* GaCl3* on bixbyite In2O3(111) fluorinated to 10.1 F per nm², 0.56 intact molecules per nm²: r2SCAN+rVV10 (remark: one of several forms of this termination; a bond of the surface opens) shortest Cl-In bond length between adsorbate and surface 2.68 Å, shortest Ga-F bond length between adsorbate and surface 1.85 Å, largest change in Ga-Cl bond length on adsorption 0.104 Å
* SiH2Cl2 on clean In0.5Ga0.5As(110), 0.69 intact molecules per nm²: r2SCAN+rVV10 (remark: the alloy is an ordered stand-in; at best metastable, as a reacted form is lower in r2SCAN+rVV10) shortest Cl-In bond length between adsorbate and surface 2.98 Å, largest change in Si-Cl bond length on adsorption 0.041 Å, largest change in Si-H bond length on adsorption -0.006 Å